Simulation summary

Crystal & Space group & System & Functional & Remark & Result & measured \\
\hline
cubic ordered Mg0.5Zn0.5Al2O4 & F-43m & +1.2% (001) biaxial strain & PBEsol & - & density 3.996 g/cm³; mean distance to the nearest neighbour 1.922 Å; shortest distance from Zn to its first shell of neighbours 1.960 Å; longest distance from Zn to its first shell of neighbours 1.960 Å; strain normal to the (001) plane -1.378 % & - \\
trigonal Fe2MnAg3O6 & P-3m1 & - & PBE+U & - & lattice constant a 3.093 Å; lattice constant c 18.74 Å & - \\
hexagonal Ni4YB & P6/mmm & uniaxial strain ε = +1.5% along [11-20] & PBEsol & - & volume 12.1 Å³ per atom & - \\
orthorhombic ordered Sn0.5Ge0.125Si0.375 & Pmm2 & - & PBE & - & formation energy 0.15 eV per atom & - \\
orthorhombic FeCo & Cmmm & - & PBEsol & - & density of states within about 0.2 eV of the Fermi level 0.891 states/eV per atom; mean Fermi velocity 3.596 10⁵ m/s; spin polarisation near the Fermi level -60.90 %; largest spin moment on one atom 2.559 μB & Fe0.5Co0.5 (B2, Pm-3m): ordered moment = 3 μB (for Fe, ordered alloy, approximate value, polarised neutron diffraction) \\
ZrTa2C3 & C2/m & - & PET-MAD-S 1.6 (machine-learned potential) & - & energy relative to the Immm order -5.274 meV/atom & - \\
PbGeCTe & - & freestanding sheet, isotropic in-plane strain of -1% & PBEsol & doubtful & density of states within about 0.2 eV of the Fermi level 0.217 states/eV per atom & - \\
VNBr & - & sheet, on the lattice of NbNBr & RPBE & - & density of states within about 0.2 eV of the Fermi level 0.994 states/eV per atom; spin polarisation near the Fermi level 100 %; largest spin moment on one atom 1.413 μB & - \\
orthorhombic MoHf3N4 & Pmn21 & - & PBE & - & density of states within about 0.4 eV of the Fermi level 0.381 states/eV per atom & - \\
rhombohedral Hg2AsI & R3m & -1.6% (0001) biaxial strain & PBEsol & - & lattice constant a 4.429 Å; lattice constant c 23.08 Å; density 7.663 g/cm³; mean distance to the nearest neighbour 2.662 Å; shortest distance from As to its first shell of neighbours 2.532 Å; longest distance from As to its first shell of neighbours 2.561 Å & - \\
HfZrS2Se2 & - & sheet & r²SCAN & - & ionization energy 6.17 eV & - \\
tetragonal AgCo2 & I4/mmm & (001) biaxial strain, ε_∥ = -3.6%, ε_⊥ = 0 & PBEsol & - & mean distance to the nearest neighbour 2.395 Å; shortest distance from Co to its first shell of neighbours 2.305 Å; longest distance from Co to its first shell of neighbours 2.305 Å & - \\
MoTaS4 & - & freestanding sheet & optB86b-vdW & - & work function 6.10 eV & - \\
cubic Ti4C3N & Pm-3m & +3% axial strain along [001] at fixed cross-section & GFN1-xTB (tight binding) & - & lowest optical phonon at the zone centre (negative if imaginary) 195.0 cm⁻¹ & - \\
In5Al2N7 & C2 & -0.8% biaxial strain in the (001) plane & PET-OMat-S (machine-learned potential) & - & energy relative to the unstrained cell 1.241 meV/atom; mean in-plane stress, positive in tension -1.790 GPa & - \\
hexagonal B4N3P & P-6m2 & - & GFN1-xTB (tight binding) & doubtful: it relaxed to a cell whose proportions differ from the given one's by over 8%; without LO-TO splitting & highest zone-center phonon 1795 cm⁻¹ & - \\